Crystal	Space group	Method	Bulk modulus [GPa]
Zr₃Ti₃NiAl₂	Amm2, No. 38	SevenNet-0 (machine-learned potential)	98